DFT results

MgCd₄Zn₃S₈ (Cm), cadmium-site copper (Cu_Cd) (site 3 of 4), x_Cu = 12.5% / hybrid DFT (HSE06) (remark: doubtful) / total spin moment m_s of the cell: 0.000 μ_B / maximum local spin moment: 0.000 μ_B
In₈P₃As₄Sb (R3m), neutral missing indium atom (V_In) (site 8 of 8), periodic cell with 48 atoms / DFT (LDA) (remark: doubtful: the moment doesn't fit the electron count, so bands are partly filled on this k-mesh) / total spin moment m_s of the cell: 1.869 μ_B / maximum local spin moment: 0.609 μ_B
stannite Cu2CdSnS4 (I-42m), Co substituting for Sn, 1 in 4 / DFT-PBEsol (remark: doubtful: the moment doesn't fit the electron count, so bands are partly filled on this k-mesh) / total spin moment m_s of the cell: 2.084 μ_B / maximum local spin moment: 1.520 μ_B
frankdicksonite (BaF₂), barium-site lutetium (Lu_Ba), substituted fraction x = 1/8 / r²SCAN+D3(BJ) / total spin moment m_s of the cell: 1 μ_B / maximum local spin moment: 0.024 μ_B
CrIr₂Rh (I-4m2), neutral missing iridium atom (V_Ir) (site 1 of 2), periodic cell with 32 atoms / DFT (LDA) (remark: doubtful) / total spin moment m_s of the cell: 7.789 μ_B
KNa2BiBr6 (R3), Zn substituting for Na (site 2 of 2), 1 in 6 / vdW-DF-C09 / total spin moment m_s of the cell: 1 μ_B / maximum local spin moment: 0.489 μ_B
OsTlCl₆ (R-3m), neutral missing thallium atom (V_Tl), periodic cell with 32 atoms / DFT-PBEsol (remark: doubtful) / total spin moment m_s of the cell: 0.000 μ_B / maximum local spin moment: 1.362 μ_B
Mg₆CdZnS₈ (P4/mmm), neutral missing magnesium atom (V_Mg) (site 2 of 3), periodic cell with 32 atoms / TASK (remark: doubtful: the moment doesn't fit the electron count, so bands are partly filled on this k-mesh) / total spin moment m_s of the cell: 1.606 μ_B / maximum local spin moment: 0.128 μ_B
YGaF₆ (Fm-3m), neutral missing gallium atom (V_Ga), periodic cell with 32 atoms / r²SCAN+rVV10 / total spin moment m_s of the cell: 3 μ_B / maximum local spin moment: 0.495 μ_B
brownmillerite Ca₂Al₂O₅, aluminum-site rhodium (Rh_Al) (4-fold site), substituted fraction x = 1/8 / r²SCAN+D3(BJ)-ATM / total spin moment m_s of the cell: 2 μ_B / maximum local spin moment: 1.119 μ_B
LiMnO₂ (Fddd), lithium-site lead (Pb_Li), substituted fraction x = 1/8 / DFT (r2SCAN) / total spin moment m_s of the cell: 1 μ_B
eulytine (Bi₄Si₃O₁₂), silicon-site boron (B_Si), substituted fraction x = 1/6 / BEEF-vdW / total spin moment m_s of the cell: 0.999 μ_B / maximum local spin moment: 0.202 μ_B